DFT results

monoclinic BaLa2WO7 (P21/c, No. 14) was studied in DD-r2SCANH with spin-orbit coupling, where its difference between the lowest direct and fundamental band gaps (E_dir − Eg) in DD-r2SCANH equals 0.02 eV. TiV4C5 (R-3m) (spin-orbit: if heavy) was studied in linear response in r2SCAN, where its electron-phonon coupling constant λ equals 0.75. TiGeO4 (Cmmm) was studied in r2SCAN+U, where its calculated band gap equals 1.9 eV. tetragonal Lu3Se4 (I4/mmm, No. 139) was studied in r2SCAN+rVV10, where its degree of current spin polarization (negative when minority-spin dominated) equals 0.00 %, its r.m.s. velocity on the Fermi surface equals 7.89 10⁵ m/s, its smallest principal value of the plasma frequency tensor equals 3.29 eV, its product of bulk resistivity and electron mean free path equals 26.6 10⁻¹⁶ Ω m², its ρλ along the best axis equals 24.3 10⁻¹⁶ Ω m² and its product of bulk resistivity and mean free path along the least favourable axis equals 32.7 10⁻¹⁶ Ω m². tetragonal Rb2TiTe5 (I4/mcm, No. 140) was studied in r2SCAN+rVV10, where its formation energy per atom equals -0.8 eV per atom. Li2CuSb (P63/mmc) was studied in r2SCAN, where its formation energy per atom equals -0.5 eV per atom. Within r2SCAN, trigonal In4AsSe (P-3m1, No. 164) is found to have a modulus of rigidity (G) of 24 GPa and a tensile modulus of 60 GPa. rhombohedral HfTiSn2O6 (R3, No. 146) was studied in r2SCAN, where its optical dielectric constant calculated with r2SCAN equals 4.75. tetragonal Fe3Co4 (I4/mmm, No. 139) was studied in r2SCAN, where its net spin moment equals 2.3 μB per atom. cubic ZnHf2S4 (Fd-3m, No. 227) was studied in r2SCAN, for the best-conducting or the mean polarisation, where its first plasmon energy Ep (best-conducting or mean polarisation) equals 1.85 eV. Sr4HgMn2O9 (P321) was studied in r2SCAN+U, where its density equals 6.20 g/cm3 and its energy above the lowest-energy combination of other phases equals 31 meV per atom. rhombohedral Mg3B2O2 (R-3m, No. 166) was studied in r2SCAN with the coupling to phonons, where its γ (r2SCAN, with SOC correction if any) equals 2.57 mJ/(mol K²). Within r2SCAN, TaMn2 (Fd-3m) is found to have a modulus of rigidity (G) of 102 GPa and a tensile modulus of 245 GPa. Within r2SCANh, LiGaTiO4 (Imma) is found to have a static dielectric constant κ of 39. monoclinic TiSe5 (P21/m, No. 11) was studied in r2SCAN+D4, where its B0 equals 18 GPa. B2CN (Amm2) was studied in r2SCAN, where its density equals 1.91 g/cm3, its energy above the lowest-energy combination of other phases equals 407 meV per atom, its atomisation energy per atom equals 6.52 eV per atom and its density of states at the Fermi energy equals 0.27 per eV per atom. Within r2SCAN+rVV10, monoclinic Bi2Hg4TaO2F8 (Pc, No. 7) is found to have a net spin moment of 0.0 μB per atom. Within r2SCAN, hexagonal Ti2MoC2N (P63/mmc, No. 194) is found to have a net spin moment of 0.0 μB per atom. Within strained cells' levels (r2SCAN, without spin-orbit coupling), tetragonal Au4WO5 (I-4, No. 82) (temperature: 600, bands: hse06, carriers: holes, doping: 19) is found to have a hole deformation potential Ξh of 1.3 eV. Within HSE06, TlErSe2 (R-3m) (remark: without spin-orbit coupling) is found to have an assured Nv*K* for electrons (HSE06) of 5.3, an assured DOS mass md* for electrons from HSE06 of 2.41 mₑ and a minimum vertical separation between the two lowest conduction bands near the CBM (HSE06, up to 5 eV) of 0.10 eV. orthorhombic CsKHfO3 (Pnma, No. 62) (temperature: 300, mass of: K, mass: 133.0) was studied in Boltzmann equation in PET-MAD, on a structure that the potential relaxed and DFT didn't, with K's mass set to 133, where its relative coherence contribution to the lattice thermal conductivity at room temperature (BTE, machine-learned potential, mass of one element modified) equals 14.00 %, its 4ph share of the total scattering rate of heat-carrying phonons at room temperature (phonon BTE with an ML potential, mass substitution on one element) equals 11.0 %, its κ-weighted median phonon MFP at room temperature with mass substitution on one element (Boltzmann transport, ML force field) equals 4.0 nm, its lattice thermal conductivity along the a axis at room temperature from the Boltzmann transport equation using a machine learning interatomic potential, with the mass of one element altered equals 0.79 W/(m·K), its κL along b at room temperature (BTE, MLIP, one element's mass modified) equals 0.95 W/(m·K) and its c-axis lattice thermal conductivity κl at room temperature from Boltzmann transport with a machine-learning force field (MLFF) and a modified mass for one atomic species equals 2.58 W/(m·K). rhombohedral Ge3Ir2Te3 (R-3, No. 148) was studied in r2SCAN+rVV10, where its net spin moment equals 0.0 μB per atom. orthorhombic Tl2TeS (Fmmm, No. 69) (temperature: 300, bands: hse06, doping: 20) was studied in Boltzmann transport with scattering in proportion to the density of states (r2SCAN's bands fitted to HSE06's, with spin-orbit coupling), where its S (n-type, 10²⁰ cm⁻³, 300 K, τ ∝ 1/DOS) equals -18 μV/K and its S (p = 10²⁰ cm⁻³, T = 300 K, τ⁻¹ ∝ DOS) equals 65 μV/K. Within r2SCAN, tetragonal indium monoxide (I4/mmm, No. 139) (temperature: 300) is found to have a LTC in the direction of easiest heat flow at room temperature from the phonon Boltzmann equation at the r2SCAN level of 25.08 W/(m·K), an average LTC at room temperature excluding isotope scattering, from r2SCAN Boltzmann transport calculations of 23.51 W/(m·K), a four-phonon contribution to the total scattering rate of heat-carrying phonons at room temperature (BTE, r2SCAN) of 6.3 %, a r2SCAN BTE mean free path Λ50 at 50% thermal conductivity accumulation at room temperature of 121.4 nm, an aa component of the lattice thermal conductivity tensor at room temperature (BTE with r2SCAN force constants) of 25.08 W/(m·K) and a κL along b at room temperature (r2SCAN, phonon BTE) of 25.08 W/(m·K). La6Ni6P16S (R3m) was studied in r2SCAN, where its B0 equals 104 GPa. cubic CsSrH3 (Pm-3m, No. 221) was studied in a fit to the RPA's screening (on r2SCAN's bands), where its range-separation parameter of the model dielectric function equals 1.16 Å⁻¹. Within r2SCAN, tetragonal NiCuAl4 (P4/mmm, No. 123) is found to have a modulus of rigidity (G) of 61 GPa and a tensile modulus of 154 GPa. Within r2SCAN, orthorhombic molybdenum dioxide (Pnma, No. 62) is found to have a calculated band gap of 0.0 eV. Within r2SCAN+U, monoclinic KNaMo2O4 (C2/m, No. 12) is found to have a calculated band gap of 3.1 eV. rhombohedral CuGe3Si (R-3m, No. 166) was studied in r2SCAN, where its formation energy per atom equals 0.0 eV per atom. cubic boron phosphide was studied in r2SCAN+rVV10, where its net spin moment equals 0.0 μB per atom. Within HSE06 with spin-orbit coupling where it matters, averaged at 300 K, over all directions, orthorhombic Ca4YAsS4 (Immm, No. 71) (carriers: holes) is found to have an average effective mass of holes with the HSE06 hybrid functional of 0.54 mₑ.